Computed values

crystal & system & theory & remark & result \\
\hline
Ti(NMe2)4 adsorbed on a free monolayer of WS2 & undissociated, 0.72 molecules/nm² & RPBE-D3//r2SCAN+rVV10 & not checked against measurements & ΔE_ads (negative means binding) -0.80 eV \\
CH3CH(CH3)OH adsorbed on Ru(0001) precovered with 2.9 CH2CHCH2 per nm² & 1.02 nm² cell & optB88-vdW//rev-vdW-DF2 & the same calculation in rev-vdW-DF2 missed its lab check on clean surfaces & binding energy to the surface (negative if bound) -0.79 eV \\
adsorbed MoOBr on Si-terminated Mo₃Si(110) carrying 11.8 pre-adsorbed O per nm² & surface cell area 1.35 nm² & rev-vdW-DF2 & this method missed its lab check on clean surfaces; the surface itself rearranges; the layer rearranges into a higher form than its reference, and a lower one may exist; the layer has a lower arrangement that the search missed & binding energy to the surface (negative if bound) -4.69 eV; E_ads − E_ads(clean surface), positive if weaker 0.58 eV \\
RuCp2 adsorbed on β-Si3N4(0001) with 6.0 Cl and 6.0 NH per nm² & undissociated, 0.67 molecules/nm² & HSE06-D3//r2SCAN+rVV10 & not checked against measurements & ΔE_ads (negative means binding) -0.49 eV \\